Calculated properties

Within r2SCAN, Sr2NiGa7 [P-4m2] is found to have an atomic volume of 19.9 A^3/atom.
SrAgScSe3 [C2/m] was studied in r²SCAN+SOC, where its E_g (r2SCAN+SOC) equals 0.62 eV.
Within r²SCAN+rVV10, orthorhombic SiAsSe [Pnna] is found to have a number of electrons in occupied 3p states per Si atom of 2.4, a number of electrons in occupied 4s states per As atom of 1.7, an occupied As 4s band center relative to the valence band maximum of -9.86 eV, a number of electrons in occupied 4p states per As atom of 3.4, an occupied As 4p band center relative to the valence band maximum of -2.53 eV and a number of electrons in occupied 4p states per Se atom of 4.4.
monoclinic Bi3Co [P2_1/c] was studied in r²SCAN+rVV10, where its mean Bader charge on cobalt atoms equals -0.26 e and its mean Bader charge on bismuth atoms equals 0.09 e.
KTl2V3F12 [R-3m] was studied in r²SCAN+U, where its formation energy relative to the convex hull equals 5 meV/atom, its density equals 4.85 g/cm^3 and its formation energy E_f calculated with spin–orbit coupling (SOC) equals -2.933 eV atom⁻¹.
monoclinic In8Mg3 [C2/m] was studied in r2SCAN, where its enthalpy of formation equals -0.07 eV atom⁻¹.
Within r2SCAN, tetragonal GaPt4La2P3 [P-4m2] is found to have an interband part of Im ε(ω) at a photon energy of 0.5 eV of 58, an interband part of Im ε(ω) at a photon energy of 0.75 eV of 29, an interband part of Im ε(ω) at a photon energy of 1 eV of 19, an interband part of Im ε(ω) at a photon energy of 1.25 eV of 12, an interband part of Im ε(ω) at a photon energy of 1.5 eV of 11 and an interband part of Im ε(ω) at a photon energy of 2 eV of 16.
Within r2SCAN, monoclinic Mo4CuGd2KO16 [C2/c] is found to have a second-order elastic constant C44 of 25.1 GPa, a second-order elastic constant C55 of 27.9 GPa, a second-order elastic constant C66 of 30.9 GPa, a second-order elastic constant C15 of 7.6 GPa, a second-order elastic constant C25 of 9.4 GPa and a second-order elastic constant C35 of 22.0 GPa.
Within r2SCAN, orthorhombic GaCa3P3 [Pnma] is found to have a dE_g/dP of -34.0 meV/GPa, a calculated band gap volume deformation potential of 1.83 eV, a calculated V(∂E_g^dir/∂V) of 1.83 eV and a bulk modulus (K) of 53.7 GPa.
NaMnVO4 [Cmcm] was studied in r²SCAN+U, where its d_NN(V–O) equals 1.69 Å, its d_NN(Mn–O) equals 2.09 Å and its d_NN(Na–O) equals 2.23 Å.
Within r2SCAN, tetragonal Pt4Pd3Ge [I4/mmm] is found to have an interband part of Im ε(ω) at a photon energy of 3 eV of 14 and an interband part of Im ε(ω) at a photon energy of 5 eV of 6.0.
RbLi2Ga2(BO3)3 [P2/c] was studied in r2SCAN, where its unsigned quadrupole coupling constant (QCC) of Li equals 0.152 MHz, its maximum lithium nuclear quadrupole resonance (NQR) frequency equals 0.080 MHz, its main component V_zz of the EFG tensor at Ga equals 3.06 ×10²¹ V/m², its η_Q(Ga) equals 0.48, its unsigned quadrupole coupling constant (QCC) of Ga equals 12.6 MHz and its maximum gallium nuclear quadrupole resonance (NQR) frequency equals 6.56 MHz.
K2CaPbCl6 [P21/c] was studied in r²SCAN+rVV10, where its main component V_zz of the EFG tensor at K equals -0.98 ×10²¹ V/m², its η_Q(K) equals 0.72, its unsigned quadrupole coupling constant (QCC) of K equals 1.43 MHz, its maximum potassium nuclear quadrupole resonance (NQR) frequency equals 0.776 MHz, its main component V_zz of the EFG tensor at Ca equals 0.35 ×10²¹ V/m² and its η_Q(Ca) equals 0.47.
Within HSE06, rhombohedral UPbCa2O6 [R3] is found to have a calculated E_g^dir of 3.13 eV, a calculated E_gap with SO coupling of 2.90 eV and a calculated SOC-corrected minimum direct gap of 2.91 eV.
Within r²SCAN+rVV10, Rb2Sb4S7 [P21/c] is found to have an effective mass of electrons of 0.36 m_0.
trigonal ErTbCF2 [P3m1] was studied in r2SCAN, where its m_e* (DOS) equals 1.4 m_0, its electron effective density of states (Nc) at 300 K equals 4e+19 per cm³, its E_CB2 − E_CB1 equals 3.04 eV, its hole mass equals 2.3 m_0, its m_h* (DOS) equals 8.2 m_0 and its VB effective density of states at 300 K equals 5.8e+20 per cm³.
Within r2SCAN, IrIn6 [P4/mmm] is found to have a color coordinate L* of 89, an a* coordinate in CIELAB color space of 1, a b* value of 2 and a chroma C* of 2.
Within r2SCAN, tetragonal Zn4NiMg5 [P4/mmm] is found to have a second-order elastic constant C11 of 79.9 GPa, a second-order elastic constant C12 of 55.5 GPa, a second-order elastic constant C13 of 59.2 GPa, a second-order elastic constant C33 of 71.3 GPa, a second-order elastic constant C44 of 59.0 GPa and a second-order elastic constant C66 of 61.5 GPa.
Within r2SCAN, orthorhombic CrBa2N3 [Cmce] is found to have a density of electronic states at ε_F of 0.14 per eV per atom.
Within r2SCAN, trigonal PtAgKF6 [P-31c] is found to have a m* of holes parallel to the (001) plane of 5.0 m_0 and a hole eff. mass (c direction) of 5.6 m_0.
Within r²SCAN+rVV10, Tl2NpI2Br4 [C2/m] is found to have a formation energy relative to the convex hull of 27 meV/atom, an atomization energy per atom of 3.28 eV atom⁻¹, a density of 6.15 g/cm^3 and a formation energy E_f calculated with spin–orbit coupling (SOC) of -1.187 eV atom⁻¹.
monoclinic Au4SrBa5 [C2/m] was studied in r2SCAN, where its free-carrier plasma frequency equals 2.31 eV, its v_F,rms equals 3.66 ×10⁵ m/s, its λ × ρ_0 equals 35.3 ×10⁻¹⁶ Ω m², its smallest principal plasma frequency equals 2.15 eV, its highest plasma frequency ω_p in any direction equals 2.49 eV and its ρ_0λ along the best axis equals 30.0 ×10⁻¹⁶ Ω m².
monoclinic V6LiO13 [C2/m] was studied in r²SCAN+U, where its average Bader volume per Li atom equals 3.8 Å3, its average Bader volume per V atom equals 7.1 Å3 and its average Bader volume per O atom equals 13.6 Å3.
orthorhombic BiAl2Ca8 [Immm] was studied in r2SCAN, where its Ca 3d partial density of states at the Fermi level per eV per Ca atom equals 0.46, its Al 3p partial density of states at the Fermi level per eV per Al atom equals 0.20, its Bi 6s partial density of states at the Fermi level per eV per Bi atom equals 0.022 and its Bi 6p partial density of states at the Fermi level per eV per Bi atom equals 0.081.